First-principles data

Calculations on the gas-phase dissociation RhOBr2⁺ → RhBr2⁺ + O with ωB97M-V//ωB97X-D3(BJ) (remark: not checked against measurements; unsure, as CCSD(T) disagrees; a ground state's spin is unsure) yield a dissociation energy (T = 0 K) of 2.77 eV.
Calculations on the gas-phase dissociation Ta(NtBu)H⁻ → TaH⁻ + NtBu with ωB97M-V//ωB97X-D3(BJ) (remark: not checked against measurements) yield a dissociation energy (T = 0 K) of 6.09 eV.
Calculations on the gas-phase dissociation ReMe3⁺ → ReMe2 + CH3⁺ with ωB97M-V//ωB97X-D3(BJ) (remark: not checked against measurements) yield a dissociation energy (T = 0 K) of 5.73 eV.
Calculations on the dissociation of gas-phase SiCl(NH2)3⁺ into Si(NH2)3⁺ and Cl with ωB97M-V//ωB97X-D3(BJ) (remark: not checked against measurements) yield a dissociation energy (T = 0 K) of 1.43 eV.
With ωB97M-V//ωB97X-D3(BJ), we obtain for the gas-phase dissociation 1,3,5-C6H3F3⁺ → C6H3F2 (SMILES Fc1c[c]cc(F)c1) + F⁺ (parent molecule: 1,3,5-trifluorobenzene) (remark: not checked against measurements) a dissociation energy (T = 0 K) of 13.47 eV.
With ωB97M-V//ωB97X-D3(BJ), we obtain for the dissociation of SnH(NH2)⁻ into Sn(NH2) and H⁻ in the gas phase (remark: not checked against measurements) a dissociation energy (T = 0 K) of 2.43 eV.
With ωB97M-V//ωB97X-D3(BJ), we obtain for the dissociation of SiHFBrI⁻ into SiHFI and Br⁻ in the gas phase (remark: not checked against measurements) a dissociation energy (T = 0 K) of 1.67 eV.
With ωB97M-V//ωB97X-D3(BJ), we obtain for the dissociation of gas-phase HfCl2I⁺ into HfCl2⁺ and I (remark: not checked against measurements) a dissociation energy (T = 0 K) of 3.45 eV.
Calculations on the gas-phase dissociation AcOtBu⁻ (in loosely held pieces) → OtBu⁻ + CH3CO (parent molecule: tert-butyl acetate) with ωB97M-V//ωB97X-D3(BJ) (remark: not checked against measurements; the ion is at best metastable) yield a dissociation energy (T = 0 K) of 2.20 eV.
Calculations on the gas-phase dissociation MgMe(NH2)⁻ → Mg(NH2)⁻ + CH3 with ωB97M-V//ωB97X-D3(BJ) (remark: not checked against measurements; the ion is at best metastable) yield a dissociation energy (T = 0 K) of 1.77 eV.
Calculations on the dissociation of SnO2⁻ into SnO and O⁻ in the gas phase with ωB97M-V//ωB97X-D3(BJ) (remark: not checked against measurements) yield a dissociation energy (T = 0 K) of 3.17 eV.
With ωB97M-V//ωB97X-D3(BJ), we obtain for Ir(CO)(PF3)⁻(g) → Ir(CO)⁻(g) + PF3(g) (remark: not checked against measurements; unsure, as CCSD(T) disagrees; includes a large, rough spin-orbit shift) a dissociation energy (T = 0 K) of 2.86 eV.
Calculations on the gas-phase dissociation [(ZnCl2)2]⁻ (rearranged) → ZnCl2⁻ + ZnCl2 with ωB97M-V//ωB97X-D3(BJ) (remark: not checked against measurements) yield a dissociation energy (T = 0 K) of 1.70 eV.
With ωB97M-V//ωB97X-D3(BJ), we obtain for removal of one neutral oxygen atom from gaseous AlOCl⁻ to leave AlCl⁻ (remark: not checked against measurements) a dissociation energy (T = 0 K) of 5.78 eV.
Calculations on the dissociation of SeCl(NCO)⁻ into Se(NCO) and Cl⁻ in the gas phase with ωB97M-V//ωB97X-D3(BJ) (remark: not checked against measurements) yield a dissociation energy (T = 0 K) of 1.18 eV.
With ωB97M-V//ωB97X-D3(BJ), we obtain for the gas-phase dissociation WFCl⁻ → WF + Cl⁻ (remark: not checked against measurements; includes a large, rough spin-orbit shift; a ground state's spin is unsure) a dissociation energy (T = 0 K) of 3.02 eV.